{"formula": "polar orthorhombic (Pca21) Hf0.5Zr0.5O2 with Yb on 18.8% of the cation sites and compensating vacancies on 4.69% of the O sites", "case": "stress-free, one quasi-random Hf13Zr13Yb6O61 cell, uniform polarization reversal through the tetragonal structure", "xc": "r2SCAN+rVV10", "remark": "not checked against measurements; the polar phase is strongly distorted; the tetragonal structure is distorted; the reversed state isn't stable", "barrier to the t-phase [meV per formula unit]": 14.1}